Computed values

InGaZnO4 (amorphous, low density, 5.24 g/cm³), O atom (bonded to 4 In at 2.11 to 2.50 Å), defect-free quenched configuration #2; r²SCAN (remark: such values missed their lab check; a learned potential made the glass); C_Q(¹⁷O) 3.15 MHz; asymmetry parameter η of the electric field gradient tensor 0.55
amorphous In-Ga mixed oxide with a molar In-to-Ga ratio of 1:1, O atom (bonded to 1 In and 2 Ga; 2.82 Å from the defect) at an O vacancy (charge 0; the missing O was bonded to 3 In and 1 Ga; nearest metals Ga at 1.7 Å, In at 2.0 Å, In at 2.5 Å, In at 2.7 Å and In at 3.2 Å); LAK on r2SCAN geometries (remark: such values missed their lab check; a learned potential made the glass; it may ionize in a larger cell); C_Q(¹⁷O) 3.76 MHz
amorphous In-Zn mixed oxide with a molar In-to-Zn ratio of 1:3, O atom (bonded to 1 In and 3 Zn; 3.78 Å from the defect) at an O vacancy holding one H (charge +1; as H on metal; the missing O was bonded to 3 In and 1 Zn; nearest metals Zn at 2.0 Å, In at 2.1 Å, In at 2.2 Å, In at 2.7 Å and Zn at 2.8 Å); r²SCAN (remark: such values missed their lab check; a learned potential made the glass); C_Q(¹⁷O) 2.25 MHz; asymmetry parameter η of the electric field gradient tensor 0.39